Within DFT (r2SCAN), Ho₂CdS₄ spinel is found to have an energy of the cheapest swap of two unlike atoms of 1.23 eV.
Within DFT (r2SCAN), Bi₂Zr₄O₁₁ in #15 is found to have an energy of the cheapest swap of two unlike atoms of 2.14 eV.
Within DFT (r2SCAN), Fe₃AlSi₂ in #164 (elements: metals) is found to have an energy of the cheapest swap of two unlike atoms of 0.06 eV.
CaGaP in #62 was studied in DFT (r2SCAN), where its energy of the cheapest swap of two unlike atoms equals 2.59 eV.
Within DFT (r2SCAN), LiY3Al2 in P-3m1 (elements: metals) is found to have an energy of the cheapest swap of two unlike atoms of 0.32 eV.
Cr₃Ni₁₂Zn in #123 was studied in DFT (r2SCAN), where its energy of the cheapest swap of two unlike atoms equals 0.04 eV.
Within DFT (r2SCAN), ZrCoGe in #62 is found to have an energy of the cheapest swap of two unlike atoms of 2.53 eV.
Within DFT (r2SCAN), Fe₃Pd₁₃ in #38 is found to have an energy of the cheapest swap of two unlike atoms of -0.14 eV.
PrAsTe in #62 was studied in DFT (r2SCAN), where its energy of the cheapest swap of two unlike atoms equals 1.09 eV.
Within DFT (r2SCAN), FeCo4Al in P3m1 (elements: metals) is found to have an energy of the cheapest swap of two unlike atoms of -0.14 eV.
OsSbTe in P21/c was studied in DFT (r2SCAN), where its energy of the cheapest swap of two unlike atoms equals 0.05 eV.
LaAl₂Si₂ in #164 was studied in DFT (r2SCAN), where its energy of the cheapest swap of two unlike atoms equals 1.44 eV.
Within DFT (r2SCAN), PtSnTe in #29 is found to have an energy of the cheapest swap of two unlike atoms of 0.68 eV.
μ-Nb₆Co₇ in #166 was studied in DFT (r2SCAN), where its energy of the cheapest swap of two unlike atoms equals 0.58 eV.
Within DFT (r2SCAN), LaSc₃Te₆ in #11 is found to have an energy of the cheapest swap of two unlike atoms of 0.80 eV.
MnIr₄ in #87 was studied in DFT (r2SCAN), where its energy of the cheapest swap of two unlike atoms equals 0.32 eV.
SrCdAl₃ in #119 was studied in DFT (r2SCAN), where its energy of the cheapest swap of two unlike atoms equals -0.03 eV.
CdInSbTe in #160 was studied in DFT (r2SCAN), where its energy of the cheapest swap of two unlike atoms equals 0.44 eV.
CdZn₂S₃ in #20 (elements: metals) was studied in DFT (r2SCAN), where its energy of the cheapest swap of two unlike atoms equals -0.01 eV.
Within DFT (r2SCAN), MnCo₂Al₄ in #166 is found to have an energy of the cheapest swap of two unlike atoms of 1.25 eV.
Within DFT (r2SCAN), MnNi₆As in #123 is found to have an energy of the cheapest swap of two unlike atoms of -0.01 eV.
AgMg₂InS₄ in #31 (elements: metals) was studied in DFT (r2SCAN), where its energy of the cheapest swap of two unlike atoms equals 0.33 eV.
Tl₂BeGeTe₄ in #121 was studied in DFT (r2SCAN), where its energy of the cheapest swap of two unlike atoms equals 0.35 eV.
Within r2SCAN+rVV10, MgHg₂Te₃ in #9 is found to have an energy of the cheapest swap of two unlike atoms of -0.03 eV.
Within DFT (r2SCAN), CuSbSe in Pmn21 is found to have an energy of the cheapest swap of two unlike atoms of 0.87 eV.
TaMn2Al5 in I4/mmm was studied in DFT (r2SCAN), where its energy of the cheapest swap of two unlike atoms equals 0.51 eV.
Within DFT (r2SCAN), AgCdInS₃ in #8 is found to have an energy of the cheapest swap of two unlike atoms of 0.20 eV.
petzite Ag₃AuTe₂ was studied in DFT (r2SCAN), where its energy of the cheapest swap of two unlike atoms equals 0.54 eV.
ThMnSi₂ in #63 was studied in DFT (r2SCAN), where its energy of the cheapest swap of two unlike atoms equals 1.29 eV.
Within DFT (r2SCAN), Zr₄MnBi₂ in #140 is found to have an energy of the cheapest swap of two unlike atoms of 2.70 eV.
Zr₆ZnN in #2 was studied in DFT (r2SCAN), where its energy of the cheapest swap of two unlike atoms equals 0.68 eV.
beta-Mn₂V₂O₇ was studied in r2SCAN+U, where its energy of the cheapest swap of two unlike atoms equals 1.75 eV.